{"compound": "Sr5Cu2O8", "space_group": "I4/mmm", "system": "(110) surface, ending in half a plane of Sr over 4 O, from the bulk band edges", "method": "DFT (r2SCAN)", "remark": "The ionisation energy lies outside the usual range, so it may be wrong", "electron affinity [eV]": 0.5}
{"compound": "Mn₂TiO₆", "space_group": "P3̄1m", "system": "(101̄0) surface, top layer half a layer of MnO₂, then half a layer of MnO₂ and TiO₂, from the bulk band edges", "method": "hybrid DFT (HSE06)", "electron affinity [eV]": 5.3}
{"compound": "SrNi2(AsO4)2", "space_group": "R-3", "system": "(01-15) surface, ending in O over 2 O, from the bulk band edges", "method": "hybrid DFT (HSE06)", "electron affinity [eV]": 3.8}
{"compound": "Sr₂ZnN₂", "space_group": "I4/mmm", "system": "(1 1 0) surface, top layer Sr₂ZnN₂, then Sr₂ZnN₂, from the bulk band edges", "method": "DFT (r2SCAN)", "electron affinity [eV]": 2.1}
{"compound": "BaCa₄Cu₂N₄", "space_group": "P4/ncc", "system": "(0 0 1) surface, top layer 4 Ca, then 4 N, from the bulk band edges", "method": "hybrid DFT (HSE06)", "electron affinity [eV]": 1.6}
{"compound": "BaBi₂O₄", "space_group": "C2/m", "system": "(0 0 1) surface, top layer O, then BaBi, from the bulk band edges", "method": "hybrid DFT (HSE06)", "electron affinity [eV]": 1.6}
{"compound": "BaCaCo2F8", "space_group": "P-1", "system": "(110) surface, ending in 2 F over F, from the bulk band edges", "method": "r2SCAN+U", "electron affinity [eV]": 2.3}
{"compound": "ZnSeO₄·H₂O", "space_group": "C2/c", "system": "(0 1 0) surface, top layer half a layer of Zn, then 2 O, from the bulk band edges", "method": "DFT (r2SCAN)", "electron affinity [eV]": 4.8}
{"compound": "Sr₅Ta₄O₁₅", "space_group": "P3̄c1", "system": "(0001) surface, top layer Sr, then 3 O, from the bulk band edges", "method": "hybrid DFT (HSE06)", "electron affinity [eV]": 1.3}
{"compound": "MgCd₂ZnSe₄", "space_group": "I4̄", "system": "(1 1 0) surface, top layer CdZnSe₂, then Se, from the bulk band edges", "method": "hybrid DFT (HSE06)", "electron affinity [eV]": 4.3}
{"compound": "La₃NiInS₇", "space_group": "P6₃", "system": "(101̄0) surface, top layer S, then S and La, from the bulk band edges", "method": "DFT (r2SCAN)", "electron affinity [eV]": 4.0}
{"compound": "Ag₂Ga₂Te₃Se", "space_group": "C2", "system": "(1 1 0) surface, top layer Ag, then Te, from the bulk band edges", "method": "hybrid DFT (HSE06)", "electron affinity [eV]": 4.0}
{"compound": "C12H8Ca2O6", "space_group": "P21/c", "system": "(011) surface, ending in O (out of HO) over H, H (out of HO) and O, from the bulk band edges", "method": "r2SCAN+rVV10", "electron affinity [eV]": 2.9}
{"compound": "GaAl₃Sb₄", "space_group": "P4̄3m", "system": "(1 1 0) surface, top layer GaAlSb₂, then Al₂Sb₂, from the bulk band edges", "method": "hybrid DFT (HSE06)", "electron affinity [eV]": 4.0}
{"compound": "antifluorite Li₂Se", "space_group": "Fm3̄m", "system": "(1 1 0) surface, top layer Li₂Se, then Li₂Se, from the bulk band edges", "method": "DFT (r2SCAN)", "electron affinity [eV]": 2.0}
{"compound": "Gd2(C3H2O6)3·6H2O", "space_group": "R32", "system": "(0001) surface, ending in Gd over 3 O, from the bulk band edges", "method": "hybrid DFT (HSE06)", "electron affinity [eV]": 2.1}